We ran LAK + Boltzmann transport with a constant mean free path on monoclinic iridium ditelluride (space group C2) (r2SCAN structure, axes b < a < c) (remark: not checked against measurements; without dispersion, so weakly bound layers or chains may lie too far apart) and found that its transverse Lorentz-force magnetoresistance Δρ/ρ (mean over three axes, B × MFP = 100 T nm) is 3.9 %, its transverse Lorentz-force magnetoresistance Δρ/ρ (mean over three axes, B × MFP = 1000 T nm) is 150 %, its relative resistivity change from orbital motion in a longitudinal magnetic field, averaged over three axes at Bℓ = 100 T nm is 2.4 % and its relative resistivity change from orbital motion in a longitudinal magnetic field, averaged over three axes at Bℓ = 1000 T nm is 38 %.

When an O atom (bonded to 1 In and 3 Zn at 2.00 to 2.23 Å) in amorphous In-Ga-Zn oxide (In:Ga:Zn = 1:1:4) (defect-free, quenched sample 1) is calculated with r²SCAN (remark: such values missed their lab check; a learned potential made the glass), the ¹⁷O quadrupole coupling constant (C_Q) is 3.49 MHz and the quadrupolar asymmetry is 0.34.

When a K substitutional on Mg (K_Mg) in periclase (magnesium monoxide) (charge -1, no free-carrier scattering, 1e20 defects/cm³) is calculated with PBEsol (partly with r2SCAN force constants) + T-matrix and Boltzmann transport (remark: the same calculation in r2SCAN missed its lab check on dopants that give free carriers), the mode-averaged phonon scattering rate at 2 THz due solely to defect-induced mass disorder is 0.040 ns⁻¹, the mode-averaged phonon scattering rate at 3 THz due solely to defect-induced mass disorder is 0.24 ns⁻¹, the mode-averaged phonon scattering rate at 4 THz due solely to defect-induced mass disorder is 1.0 ns⁻¹, the mode-averaged phonon scattering rate at 6 THz due solely to defect-induced mass disorder is 14 ns⁻¹, the mode-averaged phonon scattering rate at 8 THz due solely to defect-induced mass disorder is 41 ns⁻¹ and the mode-averaged phonon scattering rate at 12 THz due solely to defect-induced mass disorder is 12 ns⁻¹.

We ran ωB97X-D3(BJ) on gaseous Ge(SH)⁻ (triplet, anion of: (sulfanyl)germanium) and found that its harmonic vibrational wavenumber (mode 1 of 3, in increasing order) is 302 cm-1, its harmonic vibrational wavenumber (mode 2 of 3, in increasing order) is 568 cm-1 and its harmonic vibrational wavenumber (mode 3 of 3, in increasing order) is 2726 cm-1.

We ran ωB97M-V//PBE0-D3(BJ) on the gas-phase reaction NbBr5 + H2O → NbBr4(OH) + HBr (remark: not checked against measurements) and found that its heat of reaction at 298 K (ΔH, negative if exothermic) is -4.2 kJ/mol, its ΔG_r at 298 K and 1 bar is -8 kJ/mol, its ΔG_r at 500 K and 1 bar is -12 kJ/mol and its ΔG_r at 700 K and 1 bar is -16 kJ/mol.

When an ordered monolayer of the sulfonic acid C8H18O3S (R-SO3H → RSO3* + ½ H2, R = octyl) on pristine (0001) facet of Ru (3.97 molecules per nm², 1 per cell) is calculated with BEEF-vdW on rev-vdW-DF2 geometries (remark: not checked against measurements), the monolayer formation energy per molecule from the uncoated substrate and the vapor (negative values favorable) is -1.85 eV and the work function Φ of the uncoated substrate is 5.23 eV.

We ran RPBE//rev-vdW-DF2 on the reaction Rh(MeCp)* + O* → Rh(cyclo[C(CH2)CHCHCHCH])* + OH* on Rh(211) (remark: this method puts whole depositions too far uphill) and found that its ΔE of reaction with adsorbates at infinite separation is -0.25 eV.

We ran r²SCAN on Be on Hf's site in HfO2 (space group Pca21) (remark: this charge state isn't settled) and found that its shortest Be–O bond length, q = +2 is 1.63 Å, its distance of the Be atom from the lattice site, charge +2 is 0.94 Å, its shortest Be–O bond length, q = +1 is 1.60 Å and its distance of the Be atom from the lattice site, charge +1 is 0.94 Å.

We ran ωB97M-V//ωB97X-D3(BJ) on the product-complex minimum on the gas-phase potential energy surface for the protolysis Ni(CH2CHCH2)2 + HCl → Ni(CH2CHCH2)Cl + CH3CHCH2 (singlet) (remark: not checked against measurements) and found that its ΔH(298 K) relative to separated reactants is -113.0 kJ/mol.

When bis(ethylcyclopentadienyl)ruthenium adsorbed on a full inhibitor layer of pivalic acid (bound by tBuCOOH + OH* → C5H9O2* + H2O; 0.7 per nm²) on methylated amorphous SiO2 (a model of SiOCH), with 2.8 Si-CH3 and 1.4 OH per nm² (1.45 nm² cell) is calculated with r2SCAN+rVV10 (remark: not checked against measurements; one patch of a glass that a learned potential made; the slab may have a lower form), the energy of molecular adsorption, with negative values meaning bound is -0.74 eV.

When the gas-phase dissociative electron attachment e⁻ + WOCl4(OMe2) → WOCl3(OMe2) + Cl⁻ is calculated with r2SCAN-D4//ωB97X-D3(BJ) (remark: not checked against measurements), the thermochemical threshold E_th(0 K) is -0.72 eV.

When a Ti substitutional on Si (Ti_Si) in orthorhombic platinum monosilicide (space group Pnma) is calculated with RPBE + defect scattering theory (remark: not checked against measurements; the crystal distorts easily, so it may depend on the cell), the average residual resistivity per at.% over crystal directions, dilute limit is 30.1 μΩ cm per at.%.

We ran LAK on r2SCAN geometries on an In atom (bonded to 5 O; to 6 O without the defect; 2.21 Å from the defect) at an O vacancy (charge 0; the missing O was bonded to 3 In and 1 Ga; nearest metals Ga at 1.8 Å, In at 1.8 Å, In at 2.2 Å, In at 2.5 Å and Ga at 3.3 Å) in amorphous In-Ga mixed oxide with a molar In-to-Ga ratio of 1:1 (remark: such values missed their lab check, which had only other elements; a learned potential made the glass) and found that its ¹¹⁵In NMR quadrupolar coupling parameter C_Q is -217 MHz.

When the N_O defect in a-Ga-Zn-O (Ga/Zn = 1/5) (at an O site originally bonded to Zn at 1.88 Å, Zn at 1.90 Å, Ga at 1.98 Å) is calculated with HISS (remark: a learned potential made the glass; not checked against measurements, and a related check on crystals missed; one site in one model; includes a lasting rearrangement of the glass), the E_c − ε(+/−) is 0.89 eV and the ε(+/−) − E_v is 2.57 eV.

When an In atom (bonded to 6 O at 2.15 to 2.22 Å) in amorphous mixed oxide of indium, gallium and zinc in the atomic proportions 10:1:1 (defect-free, quenched sample 1) is calculated with r²SCAN (remark: such values missed their lab check, which had only other elements; a learned potential made the glass), the ¹¹⁵In NMR quadrupolar coupling parameter C_Q is -34 MHz and the quadrupolar asymmetry is 0.88.

We ran r2SCAN with a full core hole on an O atom (neighbours Ga at 1.90 Å (which has 5 O), Zn at 1.91 Å (4 O), Zn at 2.01 Å (5 O), Zn at 2.22 Å (4 O)) in amorphous In-Ga-Zn oxide (In:Ga:Zn = 1:3:6) (defect-free, quenched sample 4, 1 eV broadening, energy scale calibrated to ZnO's measured peak) (remark: not checked against measurements; a learned potential made the glass) and found that its O K-edge absorption intensity at the top of peak 1 of 3 (as a cross section) is 1.18 Mb, its O K-edge XANES peak height (absolute cross section, 2nd of 3 peaks) is 0.66 Mb and its oxygen K-edge X-ray absorption cross section at peak 3 of 3 is 0.73 Mb.

We ran B3LYP-D4/C-PCM with no outer waters on aqueous [In(C4H5O6)(H2O)5]²⁺ (octahedral, singlet, ligand bound by 1 carboxyl O, protonated at alcohol O ×2 and carboxyl O; ligand, in any protonation state: L-tartrate) and found that its bond distance d(O–H) for the H with the most positive atomic charge is 0.974 Å, its ZPE correction is 602.1 kJ/mol and its CN(In) is 6.

We ran r2SCAN+rVV10 on one rhodium atom on an unsupported 1T-phase TiS2 monolayer with one sulfur vacancy on the upper side (where it lands from below) (remark: the spin state depends on the k-mesh) and found that its Hirshfeld-partitioned spin magnetization on Rh is 0.00 μ_B and its total magnetization is 0 μ_B.

When MoOF4 adsorbed on a full inhibitor layer of aniline (bound by aniline + OH* → C6H6N* + H2O; 4.5 per nm²), less one molecule per cell, on amorphous Al2O3 surface with an OH density of 7.2 nm⁻² (1.11 nm² cell) is calculated with transition-state theory on r2SCAN+rVV10 (remark: not checked against measurements; one patch of a glass that a learned potential made; the adsorbed precursor has a lower state, perhaps behind a barrier; the slab has a lower form; with estimated vibrations), the Arrhenius E_a for molecular desorption at 400 °C is 1.14 eV, the log10(ν_des / s⁻¹) for desorption of the intact molecule at 400 °C is 18.0, the 250 °C rate constant for desorption as the intact molecule, as log10(k/s⁻¹) is 7.1, the 400 °C rate constant for desorption as the intact molecule, as log10(k/s⁻¹) is 9.5 and the 550 °C rate constant for desorption as the intact molecule, as log10(k/s⁻¹) is 11.1.

When the gas-phase dissociative electron attachment e⁻ + IrCp(C2H4) → Ir(C2H4) + Cp⁻ is calculated with PBE0-D3(BJ)//ωB97X-D3(BJ) (remark: not checked against measurements), the thermochemical threshold E_th(0 K) is 2.15 eV.

We ran PBEsol + Boltzmann transport on D022 vanadium trialuminide (space group I4/mmm) (D022 structure) (remark: the same calculation in r2SCAN missed its lab check) and found that its phonon-limited electrical resistivity along a at 673 K is 86.9 μΩ·cm, its phonon-limited electrical resistivity along c at 673 K is 46.9 μΩ·cm and its directionally averaged electron-phonon resistivity at 673 K is 67.6 μΩ·cm.

We ran RPBE ΔSCF on r2SCAN+rVV10 geometries on a C atom (bonded to H and 2 C; C-C 1.35 to 1.46 Å; the lower in binding energy of 2 such) of gaseous 1-methylcyclopentadiene (MeCpH) (isolated molecule) and found that its E_B(C 1s) (E_vac = 0, calibrated to one experimental line) is 289.85 eV and its C 1s BE shift from C with 4 bonded H neighbors in CH4 vapor is -0.99 eV.

When Al substituting for Cu at the (211) twin boundary in θ-CuAl2 (2.71 solute atoms per nm²) is calculated with r²SCAN (remark: may include another fault beside the boundary), the shortest Al-Cu contact is 2.38 Å, the minimum Al-Al distance is 2.67 Å, the Bader-analysis charge state of the aluminum solute (negative = electrons gained) is 0.85 e and the change in grain boundary normal expansion with respect to the clean boundary is 0.07 Å.

We ran HSE06 on near-interfacial V_O defect with one Cl atom added, a-HfO2 on a-InGa3Zn2O8 (0.2 Å into the amorphous HfO2 from interface 1) (remark: one site in one model) and found that its total spin moment in charge state +1 is 0.00 μ_B, its shortest bond length of the Cl atom, to Hf, charge state +1 is 2.652 Å and its IAO-based partial atomic charge on Cl at total charge +1 is -0.27 e.

When gaseous NI2 (name: nitrogen diiodide) is calculated with ωB97M-V//ωB97X-D3(BJ) (remark: not checked against measurements; a ground state's spin is unsure), the adiabatic IE is 8.93 eV.

We ran scalar-relativistic r2SCAN on a neutral B atom interacting with a neutral Cd atom in vacuum (lowest electronic state found, positive if the Cd end is positive) and found that its electric dipole moment at an internuclear distance of 0.4 Å is 0.06 D, its electric dipole moment at an internuclear distance of 0.45 Å is -0.22 D, its electric dipole moment at an internuclear distance of 0.5 Å is -2.41 D, its electric dipole moment at an internuclear distance of 0.6 Å is -2.47 D, its electric dipole moment at an internuclear distance of 0.7 Å is -1.80 D and its electric dipole moment at an internuclear distance of 0.8 Å is -1.44 D.

When wurtzite AlN with 8.33% La on the cation sublattice ((0001) film at -2% biaxial strain, one quasi-random Al44La4N48 cell) is calculated with r2SCAN+rVV10, the mean Z* of Al normal to the c axis is 2.57 e, the average Born effective charge of Al along the c axis is 2.71 e, the mean Z* of La normal to the c axis is 3.84 e, the average Born effective charge of La along the c axis is 3.93 e, the mean Z* of N normal to the c axis is -2.67 e and the average Born effective charge of N along the c axis is -2.81 e.

We ran r²SCAN on the Σ83 (735)[11-2] symmetric tilt grain boundary in fluorite NiSi2 and found that its maximum interstitial hole radius (hole center to nearest nucleus) is 2.44 Å.

We ran ωB97M-V//ωB97X-D3(BJ) on the gas-phase dissociative ionization e⁻ + AlMe2(SiCl3) → AlMe(SiCl3) + CH3⁺ + 2 e⁻ (remark: not checked against measurements) and found that its thermochemical threshold E_th(0 K) is 13.29 eV.

When the reaction Si-CH3 + HBr → Si-Br + CH4 of one molecule with one Si-CH3 bond in organosilicate glass (SiCOH) with two methyl groups to three Si (modelled as Si27C18O45H54) (at one 1.83 Å bond picked for a low transition state, with the attacked Si bonded to 3 O and 1 C, and the leaving C to 3 H and 1 Si at angles of 110°, 110° and 113° to the bond) is calculated with transition-state theory on r2SCAN+rVV10 (remark: not checked against measurements; the glass is a bond-switching model; no tunnelling or back reaction), the lg A at 900 °C (prefactor A in s⁻¹, incl. ZPVE contribution) is 12.4.

We ran harmonic transition-state theory on r2SCAN+rVV10//rev-vdW-DF2 on the elementary step MoCl5* + Al* → MoCl4* + AlCl* on Mo(110) (remark: the same calculation in rev-vdW-DF2 missed its lab check on barriers; close to its periodic image, so may depend on the cell's size; only an estimate, as no saddle converged; further bonds break past the saddle) and found that its lg(k_f/s⁻¹) at 200 °C, site-normalised, unit coverages is 7.1, its lg(k_f/s⁻¹) at 300 °C, site-normalised, unit coverages is 8.1, its lg(k_f/s⁻¹) at 400 °C, site-normalised, unit coverages is 8.8 and its log10 k_b (s⁻¹ per site, unit coverages) at 300 °C is -1.2.

When the gas-phase dissociative electron attachment e⁻ + Ru(CO)2(CNMe) → Ru(CO)(CNMe)⁻ + CO (CNMe: methyl isocyanide) is calculated with PBE0-D3(BJ)//ωB97X-D3(BJ) (remark: not checked against measurements), the thermochemical threshold E_th(0 K) is 1.03 eV.